Simulation summary

FePd2Cu [I4/mmm], (100) slab, thickness t = 3.9 Å by HISS (remark: doubtful) → work function 4.71 eV
BaInP [Pnma], (100) slab, thickness t = 15.2 Å by r2SCAN+SOC → work function 3.52 eV
MgInBi [Pnma], (001) slab, thickness t = 12.8 Å by v2-sregTM → work function 3.91 eV
MgHfZrPd [P4mm], (110) slab, thickness t = 6.9 Å by MGGAC → work function 3.88 eV
CoPd2 [Immm], (001) slab, thickness t = 4.0 Å by r2SCAN → work function 4.39 eV
RhPt4Al5 [P4/m], (110) surface, 4.8 Å film by PBEsol → work function 4.64 eV
SrPtGa [P-6m2], (11-20) slab, thickness t = 6.5 Å by HSE06 → work function 3.21 eV
SrMg2Ir2 [I4/mmm], (100) slab, thickness t = 13.1 Å by N12 → work function 3.48 eV
Mg3RhCu2In3, thin film exposing the (10-10) face, thickness ≈ 13 Å, indices referred to the ordered cell, Ga substituted for the outermost In by PBEsol → work function 3.93 eV
Cu2In2Sb [C2/m], (100) slab, thickness t = 8.6 Å by HSE06 → work function 4.02 eV
Ti5GaSb2 [I4/mcm], (101) slab, thickness t = 4.6 Å by r2SCAN → work function 4.03 eV
Pt7Ni4 [P-1], (100) slab, thickness t = 4.5 Å by PBEsol → work function 5.56 eV
MoVC2 [P-3m1], (10-10) slab, thickness t = 9.9 Å by r2SCAN+D3(BJ)-ATM → work function 4.60 eV
La5As4S [I4/mmm], (110) slab, thickness t = 9.1 Å by TM → work function 3.08 eV
Na6CdGe2 [C2/m], (010) slab, thickness t = 7.8 Å by PBEsol → work function 3.09 eV
TiNb5Mo6 [Immm], (001) slab, thickness t = 20.3 Å by PBEsol → work function 4.62 eV
In4SnTe5 [I4/mmm], (110) slab, thickness t = 12.4 Å by PBEsol → work function 4.35 eV
ZrRhCuIn, (110) film, about 9 Å thick by r2SCAN → work function 4.00 eV
Fe5CoNi4, thin film exposing the (110) face, thickness ≈ 8 Å, indexed as {310} in the underlying tetragonal cell, Pd substituted for the outermost Fe by r2SCAN → work function 4.29 eV
CoPtCuAl5 [P4mm], (110) slab, thickness t = 8.0 Å by r2SCAN → work function 4.72 eV
Ti5MoZn4 [P4/mmm], (110) slab, thickness t = 8.9 Å by HSE06 → work function 4.43 eV
TaS5 [P21/m], sheet, 1 layer by rVV10 (remark: doubtful) → work function 5.03 eV
MgRh3In2 [P-3m1], (10-10) slab, thickness t = 15.5 Å by r2SCAN → work function 4.34 eV
Bi3InSb2Te9, neutral tellurium vacancy (site 2 of 9) in a sheet, 30-atom simulation cell by PBEsol (remark: doubtful) → work function 4.63 eV
Nb4Mo3Cr [P4/mmm], (110) slab, thickness t = 11.2 Å by HSE12 → work function 4.60 eV
TiAu, (100) film, about 14 Å thick, with Cu for the outermost Au by HSE06 (remark: doubtful) → work function 3.95 eV
TiAl [R-3m], (0001) slab, thickness t = 9.1 Å by HSE06 → work function 4.35 eV
PdPtGe [P63mc], (10-10) slab, thickness t = 3.5 Å by r2SCAN+SOC (remark: doubtful) → work function 4.87 eV
B11 TiAg [P4/nmm], (101) slab, thickness t = 8.1 Å by LDA → work function 4.15 eV
RuZn3, thin film exposing the (100) face, approximately 7 Å thick by r2SCAN → work function 4.36 eV
Ca2AuGa [P4/mmm], (110) slab, thickness t = 10.1 Å by HSE06 (remark: doubtful) → work function 2.96 eV
ScAuAgGa [F-43m], (110) slab, thickness t = 4.6 Å by LDA → work function 4.38 eV